amorphous InGaZnO₄ quenched at 270 K/ps, O atom (neighbours Ga at 1.84 Å (which has 4 O), Ga at 1.86 Å (4 O), In at 2.18 Å (5 O)), quenched structure 4, no defects, broadening of 1 eV, energy axis shifted so the ZnO peak matches experiment
functional: r²SCAN with a full core hole
remark: not checked against measurements; a learned potential made the glass
peak cross-section of the O K-edge absorption (1st of 2 peaks): 0.99 Mb
peak cross-section of the O K-edge absorption (2nd of 2 peaks): 1.10 Mb